Calculated properties

formula  system  method  remark  lowest eigenvalue of the elastic dipole tensor in charge state +2, with the Fermi level at the VBM (positive for lattice expansion) [eV]  intermediate principal value of the elastic dipole tensor (positive = expansive) for charge state +2, Fermi level at the VBM [eV]  most positive principal value of the elastic dipole tensor for charge state +2, Fermi level pinned at the VBM (positive for an expansive defect) [eV]
B1 MgO  defect pair of scandium at the magnesium position and gallium at the magnesium position (Sc(Mg)–Ga(Mg)), ground-state structure at each charge state q  DD-r2SCAN  the pair may not be bound; not checked against measurements  5.8  6.1  6.3